Simulation summary

r²SCAN predicts that Na2Sc2Bi2O (space group I4/mmm) has an imaginary part of the interband dielectric function at 0.5 eV of 12, an imaginary part of the interband dielectric function at 0.75 eV of 10, an imaginary part of the interband dielectric function at 1 eV of 8.1, an imaginary part of the interband dielectric function at 1.25 eV of 6.7, an imaginary part of the interband dielectric function at 1.5 eV of 6.9 and an imaginary part of the interband dielectric function at 2 eV of 5.8.
r²SCAN gives La3Ni2Cu3 (space group Cmcm, orthorhombic) an imaginary part of the interband dielectric function at 3 eV of 11 and an imaginary part of the interband dielectric function at 5 eV of 5.3.
r²SCAN gives CaRhCu (space group Imma) an imaginary part of the interband dielectric function at 0.5 eV of 66, an imaginary part of the interband dielectric function at 0.75 eV of 41, an imaginary part of the interband dielectric function at 1 eV of 31, an imaginary part of the interband dielectric function at 1.25 eV of 32, an imaginary part of the interband dielectric function at 1.5 eV of 28 and an imaginary part of the interband dielectric function at 2 eV of 18.
r²SCAN gives Nb6MoRh (space group Pm-3, cubic) an imaginary part of the interband dielectric function at 3 eV of 20 and an imaginary part of the interband dielectric function at 5 eV of 14.
r²SCAN gives Y4SbPS2 (space group P2/m, monoclinic) an imaginary part of the interband dielectric function at 3 eV of 6.8 and an imaginary part of the interband dielectric function at 5 eV of 7.0.
r²SCAN gives LaScZn10 (space group Pmmm, orthorhombic) an imaginary part of the interband dielectric function at 3 eV of 15 and an imaginary part of the interband dielectric function at 5 eV of 7.3.
r²SCAN predicts that AcCu2GeSi (space group I4mm, tetragonal) has an imaginary part of the interband dielectric function at 0.5 eV of 15, an imaginary part of the interband dielectric function at 0.75 eV of 17, an imaginary part of the interband dielectric function at 1 eV of 15, an imaginary part of the interband dielectric function at 1.25 eV of 20, an imaginary part of the interband dielectric function at 1.5 eV of 17 and an imaginary part of the interband dielectric function at 2 eV of 15.
r²SCAN gives Ti6NiAl2 (space group P-62m, hexagonal) an imaginary part of the interband dielectric function at 3 eV of 16 and an imaginary part of the interband dielectric function at 5 eV of 5.7.
r²SCAN predicts that ScPd9Cu2 (space group P4/mmm, tetragonal) has an imaginary part of the interband dielectric function at 0.5 eV of 131, an imaginary part of the interband dielectric function at 0.75 eV of 61, an imaginary part of the interband dielectric function at 1 eV of 40, an imaginary part of the interband dielectric function at 1.25 eV of 34, an imaginary part of the interband dielectric function at 1.5 eV of 28 and an imaginary part of the interband dielectric function at 2 eV of 17.
r²SCAN gives Sc2Pd9Zn (space group P4/mmm, tetragonal) an imaginary part of the interband dielectric function at 3 eV of 13 and an imaginary part of the interband dielectric function at 5 eV of 6.6.
r²SCAN gives CaMoB3 (space group P21/m) an imaginary part of the interband dielectric function at 0.5 eV of 50, an imaginary part of the interband dielectric function at 0.75 eV of 43, an imaginary part of the interband dielectric function at 1 eV of 26, an imaginary part of the interband dielectric function at 1.25 eV of 21, an imaginary part of the interband dielectric function at 1.5 eV of 21 and an imaginary part of the interband dielectric function at 2 eV of 18.
r²SCAN gives Y4GaN3 (space group P63/mmc, hexagonal) an imaginary part of the interband dielectric function at 3 eV of 5.4 and an imaginary part of the interband dielectric function at 5 eV of 5.3.
r²SCAN gives BaAg3In4 (space group P4/mmm, tetragonal) an imaginary part of the interband dielectric function at 3 eV of 8.9 and an imaginary part of the interband dielectric function at 5 eV of 3.2.
r²SCAN predicts that Cs2YCd3F12 (space group R-3m, rhombohedral) has an imaginary part of the interband dielectric function at 3 eV of 0.07 and an imaginary part of the interband dielectric function at 5 eV of 0.02.
r²SCAN gives Sr2RhCu3Sn4 (space group P-4m2) an imaginary part of the interband dielectric function at 0.5 eV of 52, an imaginary part of the interband dielectric function at 0.75 eV of 52, an imaginary part of the interband dielectric function at 1 eV of 27, an imaginary part of the interband dielectric function at 1.25 eV of 35, an imaginary part of the interband dielectric function at 1.5 eV of 19 and an imaginary part of the interband dielectric function at 2 eV of 9.8.
r²SCAN gives MgIn2 (space group Immm, orthorhombic) an imaginary part of the interband dielectric function at 3 eV of 4.6 and an imaginary part of the interband dielectric function at 5 eV of 0.84.
r²SCAN gives AuSn4Sb (space group Cmcm, orthorhombic) an imaginary part of the interband dielectric function at 0.5 eV of 144, an imaginary part of the interband dielectric function at 0.75 eV of 103, an imaginary part of the interband dielectric function at 1 eV of 77, an imaginary part of the interband dielectric function at 1.25 eV of 60, an imaginary part of the interband dielectric function at 1.5 eV of 44 and an imaginary part of the interband dielectric function at 2 eV of 23.
r²SCAN predicts that Ni5SbP (space group P4/mmm) has an imaginary part of the interband dielectric function at 3 eV of 11 and an imaginary part of the interband dielectric function at 5 eV of 8.3.
r²SCAN predicts that Ni3Pt (space group I4/mmm, tetragonal) has an imaginary part of the interband dielectric function at 3 eV of 11 and an imaginary part of the interband dielectric function at 5 eV of 5.3.
r²SCAN gives Y6AuZn5 (space group Cmmm, orthorhombic) an imaginary part of the interband dielectric function at 3 eV of 12 and an imaginary part of the interband dielectric function at 5 eV of 4.7.
r²SCAN predicts that SrPd5Si2 (space group Immm, orthorhombic) has an imaginary part of the interband dielectric function at 0.5 eV of 50, an imaginary part of the interband dielectric function at 0.75 eV of 45, an imaginary part of the interband dielectric function at 1 eV of 33, an imaginary part of the interband dielectric function at 1.25 eV of 25, an imaginary part of the interband dielectric function at 1.5 eV of 24 and an imaginary part of the interband dielectric function at 2 eV of 17.
r²SCAN+rVV10 gives Y8GeP3Te4 (space group R-3m) an imaginary part of the interband dielectric function at 3 eV of 8.3 and an imaginary part of the interband dielectric function at 5 eV of 10.
r²SCAN gives La2Ir4ZnAs3 (space group P-4m2, tetragonal) an imaginary part of the interband dielectric function at 3 eV of 16 and an imaginary part of the interband dielectric function at 5 eV of 9.2.
r²SCAN predicts that La3Ir4Zn7 (space group C2/m, monoclinic) has an imaginary part of the interband dielectric function at 3 eV of 14 and an imaginary part of the interband dielectric function at 5 eV of 7.1.
r²SCAN predicts that Rh4Cu15Au (space group P4/mmm) has an imaginary part of the interband dielectric function at 0.5 eV of 88, an imaginary part of the interband dielectric function at 0.75 eV of 46, an imaginary part of the interband dielectric function at 1 eV of 36, an imaginary part of the interband dielectric function at 1.25 eV of 27, an imaginary part of the interband dielectric function at 1.5 eV of 24 and an imaginary part of the interband dielectric function at 2 eV of 19.
r²SCAN predicts that TaRhGa2 (space group P4/mmm, tetragonal) has an imaginary part of the interband dielectric function at 3 eV of 14 and an imaginary part of the interband dielectric function at 5 eV of 8.6.
r²SCAN gives Y3Mg3Ir2Pd (space group P-62m, hexagonal) an imaginary part of the interband dielectric function at 0.5 eV of 66, an imaginary part of the interband dielectric function at 0.75 eV of 55, an imaginary part of the interband dielectric function at 1 eV of 44, an imaginary part of the interband dielectric function at 1.25 eV of 35, an imaginary part of the interband dielectric function at 1.5 eV of 29 and an imaginary part of the interband dielectric function at 2 eV of 18.
r²SCAN predicts that SrCa2In2Ge (space group Cmcm, orthorhombic) has an imaginary part of the interband dielectric function at 3 eV of 10 and an imaginary part of the interband dielectric function at 5 eV of 5.7.
r²SCAN gives Ag2Te (space group Pmmn) an imaginary part of the interband dielectric function at 3 eV of 11 and an imaginary part of the interband dielectric function at 5 eV of 9.1.
r²SCAN predicts that MnNi2Ir (space group P4/mmm, tetragonal) has an imaginary part of the interband dielectric function at 0.5 eV of 77, an imaginary part of the interband dielectric function at 0.75 eV of 46, an imaginary part of the interband dielectric function at 1 eV of 52, an imaginary part of the interband dielectric function at 1.25 eV of 38, an imaginary part of the interband dielectric function at 1.5 eV of 32 and an imaginary part of the interband dielectric function at 2 eV of 30.
r²SCAN predicts that Zr5H8 (space group I4/m) has an imaginary part of the interband dielectric function at 0.5 eV of 37, an imaginary part of the interband dielectric function at 0.75 eV of 29, an imaginary part of the interband dielectric function at 1 eV of 27, an imaginary part of the interband dielectric function at 1.25 eV of 26, an imaginary part of the interband dielectric function at 1.5 eV of 21 and an imaginary part of the interband dielectric function at 2 eV of 16.
r²SCAN predicts that Ni3RhSi2 (space group Pmc21, orthorhombic) has an imaginary part of the interband dielectric function at 3 eV of 15 and an imaginary part of the interband dielectric function at 5 eV of 8.3.